Simulation summary

At the DFT-r2SCAN level, amorphous Ta₃N₅ with one added Ni atom (charge 0, mean over cells) (remark: a learned potential made the glass; an electronic state is unsure) shows a Bader charge of Ni at the migration saddle point of 0.41 e, a M_tot at the migration TS of 0.0 μB, a nearest-neighbor distance of Ni at the transition state of migration of 1.88 Å and a strain energy of the amorphous host at the migration saddle point of 0.98 eV.